Crystal & Symmetry & Functional & Remark & Result \\
\hline
InAu$_{2}$Bi & Amm2 & PET-OMat-S (machine-learned potential) & - & energy relative to the Pmmn order 15.75 meV/atom \\
YZrSbO$_{6}$ & P$\bar{3}$1m & HSE12 & doubtful: it includes the strain energy of another functional's geometry & energy relative to the P312 order 21.12 meV/atom \\
CsRb$_{2}$MnO$_{4}$ & I$\bar{4}$2m & r2SCAN & - & electron effective mass 2.34 electron masses \\
Pb$_{3}$MgS$_{4}$ & Cmmm & PBEsol & - & bulk modulus 63 GPa \\